DFT results

Q: What does r2SCAN+D3(BJ)-ATM give for Ti2ZnGa in P4/mmm?
A: The near-Fermi-level density of states (DOS, window half-width ≈ 0.4 eV) is 0.781 states/eV per atom.

Task: estimate the r2SCAN-L result for a neutral Ga-on-Al antisite (next to 1 N) in Ga2AlNP2 in Cm (36-atom cell, from the pure elements) (remark: doubtful: it includes the strain energy of another functional's geometry).
Answer: formation enthalpy 0.52 eV

Task: estimate the vdW-DF2 result for cobalt replacing germanium (Co_Ge) in kesterite copper zinc germanium sulfide in I-4 (1 in 5).
Answer: total spin moment per cell 0.998 μ_B and maximum site-projected spin moment 1.372 μ_B

Q: What does PET-OMat-S (machine-learned potential) give for Pb₆Te₃SeS₂ in Pmmm?
A: The highest phonon frequency at q = 0 for the cell used in the calculation is 186.3 cm^-1.

Task: estimate the DFT-PBEsol result for TmSeO₃Cl in Pnma.
Answer: mean atomic volume 17.8 A^3/atom

Q: What does DFT (r2SCAN) give for cadmium replacing zinc (Cd_Zn) in CuZnGaSe₃ in Cm (1 in 6)?
A: The lattice parameter a is 13.21 Å, the unit-cell parameter b is 3.989 Å, the cell length c is 5.657 Å, the average distance from the dopant site to its 4 nearest neighbors is 2.618 Å and the change in average atomic volume is 1.394 %.

Q: What does GAM give for a neutral Nb vacancy (site 3 of 5) in Nb11W in Immm (36-atom cell)?
A: The near-Fermi-level density of states (DOS, window half-width ≈ 0.4 eV) is 1.345 states/eV per atom.

Q: What does DFT-PBEsol give for a neutral missing tantalum atom (V_Ta) in CsTaI₆ in C2/c (32-atom cell)?
A: The computed ε(lowest unoccupied) − ε(highest occupied) is 0.000 eV.

Q: What does DFT (r2SCAN) give for a neutral missing silver atom (V_Ag) (site 2 of 5) in Ag₅Al₇ in Pm (24-atom cell)?
A: The near-Fermi-level density of states (DOS, window half-width ≈ 0.4 eV) is 0.314 states/eV per atom.

Q: What does LAK give for gold replacing aluminum (Au_Al) in RuAl₂ in Fddd (1 in 16) (remark: doubtful: it includes the strain energy of another functional's geometry)?
A: The substitution energy is 2.69 eV.

Q: What does DFT (r2SCAN) give for the (010) surface of V₂Se₃ in P-1 (13.2 Å film) (remark: not the ground state; doubtful: the gap is so narrow that the bands may be crossed or inverted)?
A: The computed band gap E_g is 0.06 eV.

Q: What does hybrid DFT (HSE06) give for the (11-20) surface of SrVZnF₆ in P312 (10.8 Å film)?
A: The ionization potential (IP) is 4.91 eV.

Task: estimate the vdW-DF2 result for the (100) surface of HfMoGe in Pnma (10.4 Å film) (remark: doubtful: it includes the strain energy of another functional's geometry).
Answer: E_surf 2.29 J m-2

Task: estimate the DFT (r2SCAN) result for the (10-10) surface of Zr₃PtPd₂Zn₃ in P-62m (12.3 Å film).
Answer: E_surf 1.92 J m-2

Task: estimate the hybrid DFT (HSE06) result for a neutral selenium-on-tellurium antisite defect (Se_Te) (site 1 of 6) in WMo₃Se₂Te₆ in Cm (24-atom cell, from the pure elements) (remark: doubtful: it includes the strain energy of another functional's geometry).
Answer: formation enthalpy -0.57 eV

Q: What does hybrid DFT (HSE06) give for IrPt₃ in P4/nmm?
A: The near-Fermi-level density of states (DOS, window half-width ≈ 0.2 eV) is 1.077 states/eV per atom.